Crystal, Space group, Method, Result
Mo₃C₂, R-3c, DFT (r2SCAN), imaginary dielectric function ε2 (interband only) at 3 eV 16; imaginary dielectric function ε2 (interband only) at 5 eV 12
Ga₂PtLaSi, I4mm, DFT (r2SCAN), imaginary dielectric function ε2 (interband only) at 0.5 eV 26; imaginary dielectric function ε2 (interband only) at 0.75 eV 47; imaginary dielectric function ε2 (interband only) at 1 eV 39; imaginary dielectric function ε2 (interband only) at 1.25 eV 28; imaginary dielectric function ε2 (interband only) at 1.5 eV 27; imaginary dielectric function ε2 (interband only) at 2 eV 23